Calculated properties

InP:Sc (F-43m, [Sc] = 1.2×10²¹ cm⁻³, 6.25% of the In sublattice), neutral dopant repeated periodically, cell clamped at the dopant-free r2SCAN+rVV10 lattice, SO coupling ignored / HSE06 on r²SCAN geometries (remark: not checked against measurements) / mean energy of the third-lowest Sc d level in the conduction band (above the valence band edge) 4.97 eV / bottom of the third-lowest Sc d level in the conduction band (above the valence band edge) 4.89 eV / top of the third-lowest Sc d level in the conduction band (above the valence band edge) 5.05 eV / filling of the third-lowest Sc d level in the conduction band 0.0 % / share on Sc of the third-lowest Sc d level in the conduction band 26 %